Computed values

As measured, PbF2 (cubic, Fm-3m) has a band gap of 5.0 eV. We ran DFT (r2SCAN) on lead difluoride (P4/nmm, tetragonal) and found that its calculated minimum direct energy gap is 4.55 eV.
We ran DFT (r2SCAN) on perovskite potassium magnesium trifluoride (Pm3̄m, cubic) and found that its calculated minimum direct energy gap is 8.61 eV.
When AgHg₂InSe₄ (I4̄2m, tetragonal) is calculated with hybrid DFT (HSE06), the calculated minimum direct energy gap is 0.36 eV.
We ran hybrid DFT (HSE06) on KCaP (F4̄3m, cubic) and found that its calculated minimum direct energy gap is 2.40 eV.
When Rb2InH3 (P-3m1) is calculated with HSEsol, the calculated minimum direct energy gap is 1.84 eV, the mass per unit volume is 3.39 g/cm³ and the energy above the lowest-energy combination of other phases is 40 meV/atom.
When Tl₅In₃Se₈ (P4̄2m, tetragonal) is calculated with hybrid DFT (HSE06), the calculated minimum direct energy gap is 1.11 eV.
When RbGdTeS (Pmmn, orthorhombic) is calculated with hybrid DFT (HSE06), the calculated minimum direct energy gap is 2.63 eV and the mass per unit volume is 4.87 g/cm³.
We ran hybrid DFT (HSE06) on Cs₂PdS₂ (Immm, orthorhombic) and found that its calculated minimum direct energy gap is 2.66 eV.